crystal & system & functional & remark & result \\
\hline
amorphous form of InGaZnO$_4$ & Ga atom (bonded to 4 O; to 5 O without the defect; 3.59 Å from the defect) at an O vacancy holding one H (charge +1; as H on metal; the missing O was bonded to 3 In and 1 Zn; nearest metals Zn at 2.1 Å, In at 2.1 Å, In at 2.6 Å, In at 2.8 Å and Ga at 3.0 Å) & r²SCAN & such values missed their lab check; a learned potential made the glass; the structure isn't a minimum in HSE06 & ⁷¹Ga C_Q -30.3 MHz; EFG asymmetry parameter η 0.57 \\
amorphous form of Ga$_2$O$_3$ & Ga atom (bonded to 4 O at 1.80 to 1.94 Å), no defects, quench #1 & r2SCAN with semicore states & such values missed their lab check; a learned potential made the glass & ⁷¹Ga C_Q -14.2 MHz \\
amorphous phase of In-Ga-Zn-O with 1:1:2 cation stoichiometry & Ga atom (bonded to 4 O; 3.38 Å from the defect) at interstitial H (charge -1; as a hydroxyl; nearest metals Ga at 2.4 Å, In at 2.7 Å, In at 2.8 Å, Zn at 3.0 Å and In at 3.0 Å) & r²SCAN & such values missed their lab check; a learned potential made the glass; it may ionize in a larger cell; metals trap two of the electrons, and in HSE06 such forms are almost never as stable as charge +1; includes a lasting rearrangement of the glass & ⁷¹Ga C_Q 11.6 MHz; EFG asymmetry parameter η 0.88 \\
amorphous In-Ga-Zn oxide (In:Ga:Zn = 1:3:2) & Ga atom (bonded to 4 O; 3.59 Å from the defect) at interstitial H (charge -1; as H on metal; nearest metals In at 1.8 Å, Zn at 2.0 Å, In at 2.8 Å, Ga at 2.9 Å and Zn at 3.2 Å) & r²SCAN & such values missed their lab check; a learned potential made the glass; usually not the lowest form at this charge & ⁷¹Ga C_Q 9.5 MHz; EFG asymmetry parameter η 0.86 \\
amorphous phase of In-Ga-Zn-O with 1:2:1 cation stoichiometry & Ga atom (bonded to 5 O; 3.54 Å from the defect) at interstitial H (charge -1; as a hydroxyl; nearest metals In at 2.5 Å, In at 2.6 Å, In at 2.6 Å, Ga at 2.9 Å and In at 3.0 Å) & HSE06 on r2SCAN geometries & such values missed their lab check; a learned potential made the glass; it may ionize in a larger cell; metals trap two of the electrons, and in HSE06 such forms are almost never as stable as charge +1; includes a lasting rearrangement of the glass & ⁷¹Ga C_Q -28.7 MHz \\
amorphous Ga-Zn-O with Ga:Zn = 2:1 & Ga atom (bonded to 4 O; 3.70 Å from the defect) at an O vacancy (charge +2; the missing O was bonded to 1 Ga and 2 Zn; nearest metals Ga at 1.9 Å, Zn at 2.9 Å, Ga at 2.9 Å, Zn at 3.0 Å and Zn at 3.1 Å) & LAK on r2SCAN geometries & such values missed their lab check; a learned potential made the glass & ⁷¹Ga C_Q 19.7 MHz \\
amorphous In-Ga-O with In:Ga = 1:1 & Ga atom (bonded to 5 O; 3.61 Å from the defect) at interstitial H (charge -1; as H on metal; nearest metals Ga at 1.6 Å, Ga at 2.0 Å, Ga at 2.8 Å, In at 3.2 Å and In at 3.2 Å) & r²SCAN & such values missed their lab check; a learned potential made the glass; usually not the lowest form at this charge & ⁷¹Ga C_Q 15.8 MHz; EFG asymmetry parameter η 0.08 \\
amorphous In-Ga-Zn oxide (In:Ga:Zn = 2:1:1) & Ga atom (bonded to 4 O; 2.79 Å from the defect) at interstitial H (charge -1; as a hydroxyl; nearest metals Zn at 2.5 Å, Zn at 2.6 Å, In at 2.6 Å, In at 2.8 Å and Ga at 2.8 Å) & LAK on r2SCAN geometries & such values missed their lab check; a learned potential made the glass; metals trap two of the electrons, and in HSE06 such forms are almost never as stable as charge +1; includes a lasting rearrangement of the glass & ⁷¹Ga C_Q 25.9 MHz \\